Compound  Space group  Theory  Result
SnTbGe  Cmcm  r²SCAN  ⟨V_Bader⟩(Tb) 18.2 Å3; ⟨V_Bader⟩(Sn) 28.0 Å3; ⟨V_Bader⟩(Ge) 25.4 Å3
TaCaGe3  P63/mmc  r²SCAN  Ta NQCC (absolute value) 1580 MHz; Ta NQR frequency ν_NQR (highest line) 339 MHz; V_zz(Ge) 4.61 ×10²¹ V/m²; Ge-site field-gradient asymmetry parameter 0.41; Ge NQCC (absolute value) 21.8 MHz; Ge NQR frequency ν_NQR (highest line) 3.59 MHz
Rh5NiMg2B2  P4/mbm  r²SCAN  volume dependence of the magnetic moment, ∂ln m/∂ln V 0.90; hydrostatic bulk modulus 199 GPa
SnAgCs2Cl6  I4/mmm  r²SCAN+rVV10  calculated fundamental gap including spin–orbit effects 0.00 eV